Computed values

Crystal  System  Method  Shortest Hf-S distance (center to ligand) [Å]  Longest Hf-S distance (center to ligand) [Å]  Smallest S-Hf-S angle [degrees]  Largest S-Hf-S angle [degrees]
gaseous Hf(SMe)4⁻  doublet, anion of: tetrakis(methanethiolato)hafnium  ωB97X-D3(BJ)  2.457  2.462  103  119